r2SCAN run on Ba2LuO6W [Fm-3m] finished: total magnetic moment per atom = 0.10 μB/atom
rev-vdW-DF2 run on OsNCl3 [P42nm] finished: volume = 21.6 Å^3/atom
r2SCAN run on LaY3S4 [I4/mmm] finished: bulk modulus = 95 GPa
r²SCAN+rVV10 run on C6ILi [P3m1] finished: mass density = 2.95 g/cm³, energy relative to competing phases = 50 meV/atom, cohesive energy = 6.46 eV atom⁻¹
r²SCAN+rVV10 run on CsAuBrCl2 [Imm2] finished: formation energy = -1.22 eV atom⁻¹
HSE06 run on BrNZn2 [I-42d] finished: volume = 17.9 Å^3/atom
r²SCAN+rVV10 run on Br6Mg2Zr [P3m1] finished: mass density = 4.44 g/cm³, energy relative to competing phases = 24 meV/atom, cohesive energy = 3.66 eV atom⁻¹
r²SCAN+rVV10 run on CITh [C2/m] finished: formation energy = -1.03 eV atom⁻¹